Simulation summary

[r²SCAN] regular Si-Si bond plus added chlorine in the near-interface region of SiO2-covered Si(001) (model 2), distance from interface 1 into the Si: 1.9 Å (remark: one site in one model; a metastable level in HSE06; the defect moves or rebonds away from this site; includes a wider rearrangement of the stack; a lower state of another sort isn't counted; the same calculation in HSE06 missed its lab check): transition level above valence band of Si (+1/0) = 0.56 eV